1. Ba-Rh-Ga compound BaRh3Ga2 (P6/mmm), neutral rhodium monovacancy (V_Rh), Rh-rich limit: DFT-r2SCAN E_f 1.4 eV
2. Sr-Pt-Zn compound SrPtZn (Cmcm): DFT-r2SCAN crystallographic density D_x 8.81 g/cc, decomposition energy (negative if stable) 72 meV/atom, cohesive energy (E_coh) 3.69 eV/atom, DOS at the Fermi level 0.31 per eV per atom
3. ZnGa2GeN4 (Pmn21): DFT-r2SCAN shear modulus G 109 GPa, Young modulus 275 GPa
4. Mg-Ag-Al compound Mg2Ag5Al (Pbam): DFT (LDA) net magnetization 0.0 μB per atom
5. zirconium nitride (Zr5N2) (C2/c), (31-1) surface plane: DFT-r2SCAN work function 3.0 eV
6. Ta2TeS3 (Imm2): DFT-r2SCAN formation energy from the elements -1.0 eV/atom
7. Co3Ga2Al2 (R-3m): DFT-r2SCAN largest site-resolved magnetic moment 0.93 μ_B, volume magnetization μ_0M 0.00 T, magnitude of the spin polarisation P at the Fermi energy 0.00 %, energy of the lowest non-ferromagnetic order relative to the ferromagnetic state -8 meV per magnetic atom
8. rubidium telluride (Rb2Te2) (P-62m): DFT-HSE06 calculated minimum direct energy gap 1.75 eV, bandgap calculated with spin–orbit coupling (SOC) 0.95 eV
9. ScVGe (I4/mmm), (001) surface: DFT-r2SCAN (remark: on (001), C next to Sc, H to Ge and Sc) CH4 dissociation barrier relative to the adsorbed molecule at the r2SCAN level 1.44 eV, CH4 dissociation barrier starting from the gas-phase molecule at the r2SCAN level 1.3 eV, r2SCAN transition-state energy for CH4 dissociation 1.30 eV
10. In32P31S (P-43m): r2SCAN+rVV10 formation energy from the elements -0.3 eV/atom
11. PbSn(BO3)2 (R-3): DFT-r2SCAN K_0 122 GPa
12. tantalum vanadium carbide (TaV3C) (Pnma), (201) surface plane: DFT-r2SCAN specific surface energy 3.1 J/m2
13. Hf4BN2(130) surface (Cmcm): DFT-r2SCAN work function 3.6 eV
14. Cu13Si2 (P-1), (031) surface: RPBE (remark: on (031), C next to Cu, O to Cu and Si) RPBE dissociative adsorption energy of CO2 (adjacent fragments) 0.47 eV
15. barium rhodium arsenide (BaRhAs2) (Cmcm), (010) surface plane: DFT-r2SCAN (remark: on the second side of (010), O next to Ba, H to As and Ba) H2O dissociation barrier relative to the adsorbed molecule at the r2SCAN level 0.17 eV, r2SCAN transition-state energy for H2O dissociation -0.585 eV
16. zinc blende GaSb (F-43m): DFT-HSE06 formation energy from the elements -0.3 eV/atom [experiment: formation enthalpy = -41.8 kJ/mol (298 K)]